{"compound": "Lu5GaS9", "space_group": "P-1", "system": "Ga on S's site, site 2i at 0.35 0.68 0.28", "method": "DD-RSH-CAM", "remark": "further charges may be stable", "(3+/2+) level relative to the valence band maximum [eV]": 1.43, "(3+/2+) level's depth below the conduction band minimum [eV]": 1.87, "(2+/1+) level relative to the valence band maximum [eV]": 1.73, "(2+/1+) level's depth below the conduction band minimum [eV]": 1.57, "(1+/1−) level relative to the valence band maximum [eV]": 2.91, "(1+/1−) level's depth below the conduction band minimum [eV]": 0.40}
{"compound": "GaP1−xNx (x = 0.033)", "space_group": "P6_3mc", "system": "configurationally random alloy", "method": "DFT (r2SCAN)", "mean nearest-neighbor Ga–P bond distance [Å]": 2.36, "mean nearest-neighbor Ga–N bond distance [Å]": 2.04}
{"compound": "As1 Cu3 S4 (010)", "space_group": "Pmn2_1", "system": "outermost layer Cu2S2, subsurface CuAsS2", "method": "DFT (r2SCAN)", "calculated surface bandgap Eg [eV]": 0.16}
{"compound": "BaTeF6", "space_group": "Fdd2", "system": "(010) surface, ending in F over F", "method": "DFT (r2SCAN)", "Δz of surface F (positive away from the slab center) [Å]": 0.18}